Computed values

4H-CSi [P6$_{3}$mc, #186], silicon divacancy (VSi–VSi), on the quasi-cubic site of Si and the quasi-cubic site of Si, net spin 2 μB at charge 0 and 3 μB at charge -1 by r²SCAN (remark: the same atoms are lower as another defect; the spin is unsure; may be a broken-symmetry spin state; such energies were too low in their lab check) → vertical photoluminescence energy for electron capture at charge 0 1.01 eV, vertical optical transition energy for electron ionization at q = -1 1.65 eV, vertical emission energy for radiative capture of a hole by the defect in charge state -1 0.95 eV, vertical valence-band-to-defect transition energy, initial charge 0 1.60 eV
monoclinic HfO$_{2}$, Mg replacing Hf (MgHf), net spin 1 μB at charge +1 and 0 μB at charge 0 by DD-r2SCAN (remark: the same atoms are lower as another defect; such values missed their lab check) → vertical photoluminescence energy for electron capture at charge +1 3.88 eV
monoclinic O$_{2}$Zr, Hg replacing Zr (HgZr), net spin 1 μB at charge -3 and 0 μB at charge -4 by DD-r2SCAN (remark: one charge is never the lowest (negative U); it has rearranged away from the named sites; the host also self-traps holes; such values missed their lab check) → vertical emission energy for radiative capture of a hole by the defect in charge state -4 2.77 eV, vertical valence-band-to-defect transition energy, initial charge -3 5.70 eV
β-N$_{4}$Si$_{3}$, nitrogen–silicon divacancy (VN–VSi), on the N site with 3 Si neighbours at a mean 1.73 Å, net spin 0 μB at charge -1 and 1 μB at charge -2, in a metastable form at charge -1 by DD-r2SCAN (remark: a lower electronic state was found; one charge is never the lowest (negative U); such values missed their lab check) → vertical photoluminescence energy for electron capture at charge -1 5.57 eV, vertical optical transition energy for electron ionization at q = -2 6.54 eV, vertical emission energy for radiative capture of a hole by the defect in charge state -2 0.41 eV, vertical valence-band-to-defect transition energy, initial charge -1 1.38 eV
wurtzite AlN, N vacancy defect (VN), net spin 1 μB at charge 0 and 0 μB at charge -1 by DD-r2SCAN (remark: the spin is unsure; a lower electronic state was found; such values missed their lab check) → vertical photoluminescence energy for electron capture at charge 0 0.33 eV, vertical optical transition energy for electron ionization at q = -1 2.07 eV, vertical emission energy for radiative capture of a hole by the defect in charge state -1 4.58 eV, vertical valence-band-to-defect transition energy, initial charge 0 6.32 eV
diamond cubic Si [Fd-3m], Ga on Si's site next to a vacancy of Si, net spin 0 μB at charge +1 and 1 μB at charge 0 by HISS (remark: such values missed their lab check) → vertical photoluminescence energy for electron capture at charge +1 0.97 eV, vertical optical transition energy for electron ionization at q = 0 1.23 eV, vertical emission energy for radiative capture of a hole by the defect in charge state 0 0.19 eV, vertical valence-band-to-defect transition energy, initial charge +1 0.45 eV
alpha-Al$_{2}$O$_{3}$ [R$\bar{3}$c, #167], P replacing O (PO), net spin 1 μB at charge +4 and 0 μB at charge +3 by DD-r2SCAN (remark: it has rearranged away from the named sites; an unsure charge correction; such values missed their lab check) → vertical photoluminescence energy for electron capture at charge +4 4.14 eV, vertical optical transition energy for electron ionization at q = +3 7.81 eV, vertical emission energy for radiative capture of a hole by the defect in charge state +3 2.34 eV, vertical valence-band-to-defect transition energy, initial charge +4 6.01 eV
zincblende AsGa [F$\bar{4}$3m, #216], Cr replacing Ga (CrGa), net spin 3 μB at charge 0 and 4 μB at charge -1 by r²SCAN (remark: such energies were too low in their lab check) → vertical photoluminescence energy for electron capture at charge 0 0.17 eV, vertical optical transition energy for electron ionization at q = -1 0.40 eV, vertical emission energy for radiative capture of a hole by the defect in charge state -1 0.56 eV, vertical valence-band-to-defect transition energy, initial charge 0 0.79 eV
zinc-blende SiGe [F-43m], vacancy of Si, an ordered alloy, net spin 2 μB at charge 0 and 3 μB at charge -1, in a metastable form at charge 0 by DD-r2SCAN (remark: the spin is unsure; such values missed their lab check) → vertical photoluminescence energy for electron capture at charge 0 0.66 eV, vertical optical transition energy for electron ionization at q = -1 0.84 eV, vertical emission energy for radiative capture of a hole by the defect in charge state -1 0.26 eV, vertical valence-band-to-defect transition energy, initial charge 0 0.44 eV
HfO$_{4}$Zr [Pc, #7], Y replacing Hf (YHf), net spin 2 μB at charge +1 and 1 μB at charge 0, in a metastable form at charge 0 by r²SCAN (remark: the same atoms are lower as another defect; one charge would lose its carrier to a band; such energies were too low in their lab check) → vertical photoluminescence energy for electron capture at charge +1 3.74 eV
InGaZnO4 [P2/m], Se on O's site, with its cations ordered, on the O site with 1 Ga + 3 In neighbours at a mean 2.15 Å, net spin 1 μB at charge +1 and 0 μB at charge 0, in a metastable form at charge +1 by DD-r2SCAN (remark: one charge is never the lowest (negative U); such values missed their lab check) → vertical photoluminescence energy for electron capture at charge +1 1.75 eV, vertical optical transition energy for electron ionization at q = 0 3.55 eV, vertical emission energy for radiative capture of a hole by the defect in charge state 0 0.53 eV, vertical valence-band-to-defect transition energy, initial charge +1 2.33 eV
monoclinic Ga$_{2}$O$_{3}$, Ga vacancy defect (VGa), on the Ga site with 4 O neighbours at a mean 1.84 Å, net spin 2 μB at charge -1 and 1 μB at charge -2, in a metastable form at charge -1 by r²SCAN (remark: one charge is never the lowest (negative U); such energies were too low in their lab check) → vertical photoluminescence energy for electron capture at charge -1 1.29 eV